Calculated properties

1. triclinic C<sub>4</sub>H<sub>5</sub>N<sub>3</sub>O<sub>2</sub> (P1), pressure: 4 GPa: HSE12 calculated lowest direct band-gap energy E<sub>dir</sub> 3.354 eV
2. trigonal ordered Mg<sub>0.75</sub>Zn<sub>0.25</sub>Se<sub>0.25</sub>Te<sub>0.75</sub> (P3m1): MS2 calculated lowest direct band-gap energy E<sub>dir</sub> 1.955 eV
3. monoclinic ZnCdHg<sub>4</sub>S<sub>2</sub>Se<sub>4</sub> (Cm), +3% biaxial strain parallel to (100): DFT-HSE06 calculated lowest direct band-gap energy E<sub>dir</sub> 0.496 eV
4. orthorhombic ordered AlAs<sub>0.8</sub>Sb<sub>0.2</sub> (Imm2), +1.2% biaxial strain parallel to (001): DFT-HSE06 calculated lowest direct band-gap energy E<sub>dir</sub> 1.573 eV, strain energy per atom 2.353 meV per atom, avg. in-plane stress (+ = tension) 1.300 GPa